{"compound": "the reaction CH3CH2CH2C* → CH3CH2CHC* + H* on Al/Cu-terminated θ-CuAl2(101)", "method": "r2SCAN+rVV10//rev-vdW-DF2", "remark": "the same calculation in rev-vdW-DF2 missed its lab check", "activation barrier from the adsorbed reactant [eV]": 0.82}
{"compound": "reaction OH* → H* + O* on Si-terminated Mo₃Si(110) precovered with 17.7 Si per nm²", "system": "simulation cell of 1.35 nm² in the surface plane", "method": "RPBE//rev-vdW-DF2", "remark": "the search may have missed a lower arrangement of the layer; the barrier may be too low, as DFT didn't follow the whole path", "activation barrier from the adsorbed reactant [eV]": 0.92, "energy of the transition state less that on the clean surface, both relative to the gas [eV]": -0.62}
{"compound": "amorphous In-Ga mixed oxide with a molar In-to-Ga ratio of 3:1", "system": "O atom (bonded to 1 In and 2 Ga; 3.00 Å from the defect) at an O vacancy with one H 2.6 Å away (charge -1; as H on metal; the missing O was bonded to 3 In; the metals nearest to the vacant site are In at 1.6 Å, In at 2.2 Å, In at 2.5 Å, In at 2.8 Å and Ga at 3.0 Å)", "method": "r²SCAN", "remark": "not checked against measurements; a learned potential made the glass; it may ionize in a larger cell; metals trap two of the electrons, and in HSE06 such forms are almost never as stable as charge +1; without the cell's charged background, about 0.2 eV higher per unit of positive charge; with the core hole its sign may differ", "initial-state O 1s binding-energy shift (relative to its element's mean in the defect-free film) [eV]": -0.06, "initial-state O 1s binding-energy shift (relative to the same atom without the defect) [eV]": 0.09}
{"compound": "isolated Zr adatom at the A-type step (square microfacet) of Co(0001)", "method": "transition-state theory on r2SCAN+rVV10 with RPBE's prefactor", "remark": "this method missed its lab check on barriers; the prefactor is assumed, and may be tenfold off", "rate per path of descending the step by exchange (25 °C) [s⁻¹]": 0.012, "rate per path of descending the step by exchange (100 °C) [s⁻¹]": 8.4, "rate per path of descending the step by exchange (250 °C) [s⁻¹]": 15000, "rate per path of descending the step by exchange (400 °C) [s⁻¹]": 980000}
{"compound": "palladium silicide (Pd₂Si)", "space_group": "P-62m", "system": "Zr diffusion via vacancies, substituting for Pd, as a complex with a vacant Pd site", "method": "r²SCAN", "Bader charge of Zr (at the transition state) [e]": 1.69, "magnetic moment of Zr (at the transition state) [μB]": 0, "relaxation volume (at the transition state) [Å³]": 7.4, "shortest Zr-Si distance (at the transition state) [Å]": 2.75, "shortest Zr-Pd distance (at the transition state) [Å]": 2.75}
{"compound": "Σ = 13 (510)[001] symmetrical tilt grain boundary decorated with phosphorus in face-centred cubic Cu", "system": "substitutional (Cu replaced), solute loading 1.02 atoms per nm²", "method": "r²SCAN", "shortest P-Cu distance [Å]": 2.26, "Bader charge of the P solute [e]": -0.56, "expansion normal to the boundary, relative to the clean one [Å]": -0.02}
{"compound": "adsorbate-free Ge(100) with buckled Ge-Ge dimers in a p(2×2) arrangement", "system": "C atom (in CH3In; bonded to 3 H and In) of the adsorbed product of the step InMe2* → InMe* + Me* (earlier: InMe3 dissociates at its bond to Me), coverage = 0.78/nm2", "method": "PBEsol ΔSCF on r2SCAN+rVV10 geometries", "remark": "not checked against measurements; the product may have lower forms", "core-level C 1s binding-energy shift (relative to C bonded to 3 H and In in gaseous InMe3) [eV]": -1.22}
{"compound": "SiH₃CH₃* dissociating to SiH₂CH₃* + H* on Ni/Si-terminated NiSi(111) at 1.9 Me-amd/nm²", "system": "1.54 nm² cell, Me-amd: N,N'-dimethylacetamidinate", "method": "optB88-vdW//rev-vdW-DF2", "remark": "the same calculation in rev-vdW-DF2 missed its lab check on clean surfaces' barriers; the search may have missed a lower arrangement of the layer; the clean surface's cell may differ in width; it binds differently on the clean surface", "energy of the transition state less that on the clean surface, both relative to the gas [eV]": 0.11}
{"compound": "non-crystalline In–Ga–Zn oxide with [In]:[Ga]:[Zn] = 5:1:3", "system": "In atom (neighbours O at 2.11, 2.16, 2.17, 2.18, 2.29 and 2.30 Å; nearest metal Zn at 3.25 Å; 5.13 Å from the defect) at an O vacancy with one H 2.3 Å away (charge 0; as H on metal; the missing O was bonded to 3 In and 1 Zn; the metals nearest to the vacant site are In at 1.9 Å, In at 2.0 Å, In at 2.7 Å, Zn at 2.7 Å and In at 3.4 Å)", "method": "r²SCAN", "remark": "a learned potential made the glass; the structure isn't a minimum in HSE06; this form is never the stable one in HSE06", "net s spin on the atom (in its PAW sphere) [electrons]": 0.003, "net p spin on the atom (in its PAW sphere) [electrons]": 0.002, "net d spin on the atom (in its PAW sphere) [electrons]": 0.001}
{"compound": "HfO2", "space_group": "Pca21", "system": "Mg on Hf's site next to interstitial H, charge 0, spin 1/2, about C1 symmetry, nucleus: O with 1 Mg at 2.10 Å and 2 Hf at 2.24 to 2.27 Å, with the most spin", "method": "r2SCAN on HSE06 geometries", "remark": "this charge is never the stable one; the electron may be partly the host's own", "quadrupole coupling eQVzz/h of ¹⁷O [MHz]": -12.9, "net spin on the atom (in its Voronoi cell) [electrons]": 0.768}
{"compound": "α-cristobalite SiO₂(101) surface with 4.9 single silanol groups per nm²", "system": "surface O atom (bonded to Si, and to Sb of the adsorbate; 0.3 Å below the adsorbate-free surface's top heavy atom) beside the adsorbed product of the step O-SbCl2* + H → O-SbCl* + HCl (earlier: SbCl3 binds at O-H and loses Cl as HCl), coverage = 0.61/nm2", "method": "PBEsol ΔSCF on r2SCAN+rVV10 geometries", "remark": "its lab check passed, but had no case like this; the product may have lower forms; less sure, as electrons probably drifted into a level that the hole pulls down", "core-level O 1s binding energy (from the vacuum level of the adsorbate-free surface, calibrated to one measured line) [eV]": 537.22, "core-level O 1s binding-energy shift (relative to the substrate's own line) [eV]": -0.72}
{"compound": "the reaction MoF6* + B* → MoF5* + BF* on Mo(321) precovered with 16.2 B per nm²", "system": "1.11 nm² cell", "method": "harmonic transition-state theory on rev-vdW-DF2", "remark": "this method missed its lab check on clean surfaces' barriers; the search may have missed a lower arrangement of the layer; may be too fast, as any rise to the separated fragments isn't counted", "log10 of the forward rate constant in s⁻¹ (200 °C, per site at unit coverages)": 1.1, "log10 of the forward rate constant in s⁻¹ (300 °C, per site at unit coverages)": 3.3, "log10 of the forward rate constant in s⁻¹ (400 °C, per site at unit coverages)": 4.8}
{"compound": "short-circuited Pt(111)/wurtzite AlN(0001)/Pt(111) capacitor", "system": "8 cation planes thick, fcc Pt strained to fit the film, single domain, with 1/3 O added for each outermost cation at its top interface, polarized toward the top interface", "method": "r2SCAN+rVV10", "remark": "not checked against measurements; an electrode reconstructed; an interface reacted", "out-of-plane zero-field polarization of the structure in the film's middle (counted from the layered hexagonal structure) [μC/cm²]": 131.4, "electric displacement field in the film's middle [μC/cm²]": 128.3, "out-of-plane strain in the film's middle (relative to the bulk at the same in-plane lattice) [%]": -0.3}
{"compound": "amorphous Ga-Zn mixed oxide with a molar Ga-to-Zn ratio of 2:1", "system": "Zn atom (bonded to 4 O; 2.44 Å from the defect) at interstitial H (charge +1; as a hydroxyl; nearest metals Zn at 2.4 Å, Zn at 2.5 Å, Ga at 2.6 Å, Zn at 2.7 Å and Ga at 3.0 Å)", "method": "r²SCAN", "remark": "not checked against measurements; a learned potential made the glass; includes a lasting rearrangement of the glass; without the cell's charged background, about 0.2 eV higher per unit of positive charge; with the core hole its sign may differ", "initial-state Zn 1s binding-energy shift (relative to its element's mean in the defect-free film) [eV]": 0.41, "initial-state Zn 1s binding-energy shift (relative to the same atom without the defect) [eV]": 0.15}
{"compound": "cubic yttria", "space_group": "Ia-3", "system": "oxygen–yttrium divacancy, charge 0, spin 1/2, on the Y site with 6 O at a mean 2.28 Å, about C1 symmetry, nucleus: Y with 6 O at 2.21 to 2.36 Å, 2.34 Å from the atom with the most spin", "method": "HSE", "remark": "this charge is never the stable one; the isotropic part lacks core polarization", "isotropic ⁸⁹Y hyperfine coupling a [MHz]": 6.26, "axial ⁸⁹Y hyperfine coupling b (A∥ = a + 2b) [MHz]": 0.17}
{"compound": "zinc-blende GaP", "space_group": "F-43m", "system": "O on P's site next to Zn on Ga's site, in its lowest form at each charge", "method": "r²SCAN", "remark": "the pair may not be bound; not checked against measurements", "relaxation volume (charge -2, Fermi level at the valence band top) [Å³]": -14.9, "relaxation volume (charge -2, Fermi level at the conduction band bottom) [Å³]": -8.7, "slope of the formation energy with tensile biaxial strain in the (001) plane (charge -2, Fermi level at the valence band top, minimum over orientations) [meV/%]": 40, "slope of the formation energy with tensile biaxial strain in the (001) plane (charge -2, Fermi level at the valence band top, maximum over orientations) [meV/%]": 182, "slope of the formation energy with tensile strain under uniaxial stress along [110] (charge -2, Fermi level at the valence band top, minimum over orientations) [meV/%]": -43, "slope of the formation energy with tensile strain under uniaxial stress along [110] (charge -2, Fermi level at the valence band top, maximum over orientations) [meV/%]": 90}